| Formula | Symmetry | System | Functional | Remark | Result | lab value |
|---|---|---|---|---|---|---|
| As2BaCaMg2P2Sr2 | Cm | - | r2SCAN+D3(BJ) | - | energy of formation -1.3 eV/atom | - |
| cubic CdSe | F-43m | - | HSE06 | - | theoretical smallest direct gap 1.478 eV | band gap 1.7 eV (sphalerite, 300 K, direct) |
| Cs2CdSnBr6 (cesium cadmium tin bromide) | Fm-3m | - | PET-OMat-S (machine-learned potential) | - | bulk modulus 22 GPa | - |
| Ca5Ga | P4/mmm | - | MACE-MPA-0 (machine-learned potential) | - | elastic constant C44 17.73 GPa; Poisson's ratio (Hill average) 0.229; longitudinal speed of sound in a polycrystal 4.271 km/s; transverse speed of sound in a polycrystal 2.531 km/s; elastic Debye temperature 252.6 K | - |
| Li2BeGeSe4 | I-4 | - | PET-OMAD-S (machine-learned potential) | - | energy of formation -0.8 eV/atom | - |
| ZnZrIrNi | F-43m | - | HSE06 | - | volume 15 Å³/atom | - |
| AlB2-type CaSi2 | P6/mmm | - | PBEsol+SOC | - | density of states within about 0.2 eV of the Fermi level 0.523 states/eV per atom | - |
| Ag-Ta-Nb-Mo compound AgTaNbMo3 | Cmm2 | - | PBEsol | - | bulk modulus 215 GPa | - |
| Cd2Pb2S3Se | R-3m | - | LDA | - | mean electron mass 0.18 m_e | - |
| CsCoO2 | P4/nmm | - | HISS | not the ground state | volume 18 Å³/atom | - |
| SnCdTe2 (tin cadmium telluride) | P3m1 | under biaxial strain of +1.5% in the (0001) plane | rVV10 | - | lowest optical phonon at the zone centre (negative if imaginary) 13.21 cm⁻¹ | - |
| Cr2CuGa2Ni2Ru | C222 | - | PBEsol | not the ground state | net moment 0.6 μB/atom | - |
| AgB (silver boride) | I4/mmm | - | BLYP | - | density of states within about 0.2 eV of the Fermi level 0.319 states/eV per atom; mean Fermi velocity 7.672 10⁵ m/s | - |
| Br2CdCl2Cs2 | I4/mmm | - | WC | doubtful | hole mass (harmonic mean over directions) 2.490 m_e | - |
| Au-Cu-Zn compound AuCu6Zn | P4/mmm | at the lattice parameters of NiCu6Zn | LDA (VWN) | - | theoretical band gap 0.0 eV | - |
| I2Se2Ti | C2/m | - | rVV10 | - | mean electron mass 1.02 m_e | - |
| tetragonal O3PbTi | - | shear strain of +1.5% between the [001] and [100] directions | LDA (VWN) | - | theoretical smallest direct gap 2.732 eV | - |
| TiPtNiZn | F222 | - | PET-OMat-S (machine-learned potential) | - | volume 14 Å³/atom | - |
| Hf2ZnGa | P4/mmm | - | PBEsol | - | lowest optical phonon at the zone centre (negative if imaginary) 87.43 cm⁻¹ | - |
| Mg2HgZn5Te8 (magnesium mercury zinc telluride) | P3m1 | - | HSE06 | - | lowest optical phonon at the zone centre (negative if imaginary) 15.93 cm⁻¹ | - |
| YZnPtGe2 (yttrium zinc platinum germanide) | F222 | - | r2SCAN | - | lattice constant a 5.806 Å; lattice constant b 5.807 Å; lattice constant c 10.66 Å; density 9.140 g/cm³; mean distance to the nearest neighbour 2.606 Å; mean distance from Pt to its 4 nearest neighbours 2.514 Å | - |
| RbLi2CuS2 (rubidium lithium copper sulfide) | I4/mmm | - | r2SCAN | - | volume 22 Å³/atom | - |
| Ti-Ta-Nb-Ru compound TiTaNbRu3 | P3m1 | - | r2SCAN | - | volume 15 Å³/atom | - |
| Cd3Mg2S2Se3 | R3m | - | BEEF-vdW | - | hole mass (harmonic mean over directions) 0.362 m_e | - |